Compound & Space group & Case & Functional & Remark & Result \\
\hline
β-Ca3Al2N4 & - & substitutional carbon on the nitrogen site (C_N), 8f site at (0.12, 0.32, 0.02), most favorable growth conditions for the defect & r2SCAN with HSE06 band edges & - & formation energy for E_F in the middle of the band gap 1.44 eV \\
GdZnAsO & P4/nmm, tetragonal & (101) facet, terminated by Gd over ZnO, from the bulk band edges & r2SCAN meta-GGA & - & E_vac − E_CBM 1.76 eV \\
Ru2Ge3 & P-4c2, tetragonal & (102) facet, terminated by Ge over Ge and Ge, from the bulk band edges & HSE06 hybrid DFT & - & ionization potential (IP) 4.40 eV \\
Si2(CN2)N2 & Aea2, orthorhombic & substitutional chromium on the carbon site (Cr_C) & r2SCAN with HSE06 band edges & - & (−1/−2) CTL above the VBM 4.21 eV; (−1/−2) CTL below the CBM 1.57 eV; (−2/−3) CTL above the VBM 5.18 eV; (−2/−3) CTL below the CBM 0.59 eV \\
Ca2Ga2O5 & Ima2, orthorhombic & neutral oxygen vacancy (V_O), Wyckoff 8c, x = 0.14, y = 0.07, z = 0.46, oxygen-rich & r2SCAN meta-GGA & - & energy of formation 4.47 eV \\
indium(III) bromide & R-3, rhombohedral & bromine vacancy (V_Br), growth conditions most conducive to defect formation & r2SCAN+rVV10 with HSE06 band edges & - & formation energy in the +1 charge state with the Fermi level at the valence band maximum -1.50 eV; formation energy in the 0 charge state with the Fermi level at the valence band maximum 1.39 eV; formation energy in the -1 charge state with the Fermi level at the valence band maximum 4.02 eV; formation energy in the -2 charge state with the Fermi level at the valence band maximum 8.00 eV; formation energy in the -3 charge state with the Fermi level at the valence band maximum 12.29 eV \\
wurtzite-derived magnesium germanium nitride & - & substitutional oxygen on the nitrogen site (O_N), Wyckoff site 4a, (x, y, z) = (0.06, 0.61, 0.37), atomic chemical potentials minimizing the defect formation energy & r2SCAN with HSE06 band edges & - & formation energy in the +1 charge state with the Fermi level at the valence band maximum -0.70 eV; formation energy in the -1 charge state with the Fermi level at the valence band maximum 6.80 eV \\
TlTaS3 & Pnma & Ti on Ta's site, in the growth that favours it most & r2SCAN with HSE06 band edges & - & formation energy for E_F in the middle of the band gap 0.33 eV \\
hexagonal lanthana & - & defect pair of substitutional nitrogen on the oxygen site and substitutional silicon on the lanthanum site (N_O–Si_La) & HSE06 hybrid DFT & N_O–Si_La(+6) may not be converged & spin magnetic moment in the +6 charge state 0 μB \\
fluorite-type calcium fluoride & - & Al_i migration, singly positive & RPA+ on r2SCAN's orbitals & this method missed its lab check & 3D migration barrier 1.21 eV \\
NbO2 & P21/c & (10-1) surface, ending in O over O and Nb, from the bulk band edges & HSE06 hybrid DFT & - & ionization potential (IP) 5.61 eV \\
PbSnTe2 & P4/mmm, tetragonal & (100) facet, terminated by a half-occupied layer of PbTe over SnTe & r2SCAN+rVV10 & - & Δz of surface Pb (positive away from the slab center) -0.24 Å; Δz of surface Te (positive away from the slab center) -0.12 Å \\
Ta4Mn3Fe & Pmmm, orthorhombic & (011) facet, terminated by TaMn over TaMn and TaMn and, on the other side, terminated by TaFe over TaMn & r2SCAN meta-GGA & - & average surface energy 2.93 J m⁻²; tensile surface stress averaged over both faces and all in-plane directions 2.4 N/m \\
wurtzite gallium(III) nitride & - & defect pair of substitutional calcium on the gallium site and the fluorine interstitial (Ca_Ga–F_i) & r2SCAN meta-GGA & Ca_Ga–F_i(0) can rearrange into a lower defect; Ca_Ga–F_i can rearrange into a lower defect & (0/−1) CTL above the VBM 0.38 eV \\
La4AlSi3 & Pmm2, orthorhombic & (001) facet, terminated by La over Al & r2SCAN meta-GGA & - & work function Φ 2.28 eV \\
scandium tantalate & Pnc2, orthorhombic & (010) facet, terminated by O over O and ScTa & r2SCAN meta-GGA & - & Δz of surface O (positive away from the slab center) -0.05 Å \\